Computed values

Pt3AuZn4 (space group P4/mmm) was studied in r²SCAN, where its atomic volume equals 14.5 Å³/atom.